r2SCAN run on K2F13 [P-1] finished: volume = 16.0 Å^3/atom
r²SCAN+rVV10 run on La6GeAs5 [C2/m] finished: imaginary part of the interband dielectric function at 0.5 eV = 13, imaginary part of the interband dielectric function at 0.75 eV = 12, imaginary part of the interband dielectric function at 1 eV = 11, imaginary part of the interband dielectric function at 1.25 eV = 9.3, imaginary part of the interband dielectric function at 1.5 eV = 8.5, imaginary part of the interband dielectric function at 2 eV = 7.6